According to PBEsol, the (100) orthorhombic zinc silicon nitride surface (13.1 Å thin film) has an E_vac − E_CBM of 3.50 eV.
At the PBEsol level, the (10-10) ScInAl2O6 surface in P-3m1, No. 164 (11.2 Å thin film) shows a theoretical direct gap Eg,dir of 1.942 eV.